Calculated properties

Al<sub>2</sub>Sc<sub>3</sub>N<sub>5</sub> (Immm) was studied in MACE-MPA-0+D3(BJ) (machine-learned potential), where its formation enthalpy equals -1.71 eV per atom.
Sb<sub>2</sub>ScFeO<sub>6</sub> (R3m) was studied in GGA-PBEsol (remark: not the ground state), where its formation enthalpy equals -1.84 eV per atom.
W<sub>2</sub>ReO<sub>9</sub> (P-3m1) was studied in r2SCAN meta-GGA, where its formation enthalpy equals -2.07 eV per atom.
Within r2SCAN meta-GGA, CsRbAgSbCl6 (F-43m) is found to have a formation enthalpy of -1.48 eV per atom.
Ga<sub>2</sub>InP<sub>3</sub> (I-4m2) was studied in PET-OMAD-S (machine-learned potential), where its formation enthalpy equals -0.32 eV per atom.
Within PET-OMat-S (machine-learned potential), half-Heusler TaFeSb (F-43m) is found to have a formation enthalpy of -0.28 eV per atom.
SnSi<sub>2</sub>Ge<sub>3</sub> (Cm) was studied in MACE-MPA-0 (machine-learned potential), where its formation enthalpy equals 0.07 eV per atom.
Cu<sub>5</sub>Ca (P6/mmm) was studied in PET-OMAD-S (machine-learned potential), where its formation enthalpy equals -0.11 eV per atom.
Mg<sub>4</sub>AsCl<sub>5</sub> (P-62m) was studied in r2SCAN meta-GGA, where its formation enthalpy equals -1.68 eV per atom.
BaSiN2 (Cmce) was studied in RPBE (remark: doubtful: it includes the strain energy of another functional's geometry), where its formation enthalpy equals -0.95 eV per atom.
Within r2SCAN meta-GGA, a two-dimensional (2D) nanosheet of Sn<sub>2</sub>Ge<sub>2</sub>Te<sub>3</sub>Se (remark: doubtful: it includes the strain energy of another functional's geometry) is found to have a formation enthalpy of -0.07 eV per atom.
Y3In2AlGa2N8 (Cm) was studied in GGA-PBEsol, where its formation enthalpy equals -0.73 eV per atom.
A two-dimensional (2D) nanosheet of 3R-MoTe<sub>2</sub> (1L nanosheet) was studied in PBE+D2, where its formation enthalpy equals -0.12 eV per atom.
Within GGA-PBE, TiNbO<sub>4</sub> (Cmmm) (remark: doubtful: it includes the strain energy of another functional's geometry) is found to have a formation enthalpy of -2.76 eV per atom.
Within GGA-PBE, Ga<sub>3</sub>AsBi<sub>2</sub> (Imm2) (remark: doubtful: it includes the strain energy of another functional's geometry) is found to have a formation enthalpy of -0.07 eV per atom.
Within r2SCAN meta-GGA, a sheet of TiPt2TeSSe4 is found to have a formation enthalpy of -0.62 eV per atom.
A two-dimensional (2D) nanosheet of W<sub>2</sub>Se<sub>3</sub>S (Cm) (1L nanosheet) was studied in PET-MAD-S 1.6+D3(BJ) (machine-learned potential), where its formation enthalpy equals -0.64 eV per atom.
RuZrSrBaO<sub>6</sub> (Cm) was studied in GGA-PBE, where its formation enthalpy equals -2.44 eV per atom.
Within r2SCAN meta-GGA, LaAgSb2 (P4/nmm) (remark: doubtful: it includes the strain energy of another functional's geometry) is found to have a formation enthalpy of -0.84 eV per atom.
TiSnSe4 (C2/m) was studied in MACE-MPA-0 (machine-learned potential) (remark: doubtful: it includes the strain energy of another functional's geometry), where its formation enthalpy equals -0.67 eV per atom.
HgCd<sub>3</sub>STe<sub>2</sub>Se (Cm) was studied in GGA-PBEsol, where its formation enthalpy equals -0.39 eV per atom.
Within r²SCAN+rVV10, Al<sub>2</sub>Pd (Fm-3m) is found to have a formation enthalpy of -0.62 eV per atom.
In<sub>2</sub>PSb (P3m1) was studied in WC (remark: doubtful: it includes the strain energy of another functional's geometry), where its formation enthalpy equals -0.07 eV per atom.
Experiment gives RuSi (phase not stated) a formation enthalpy of -15.9 kcal/mol (298 K). Within SevenNet-0 (machine-learned potential), FeSi-type RuSi (P2<sub>1</sub>3) is found to have a formation enthalpy of -0.68 eV per atom.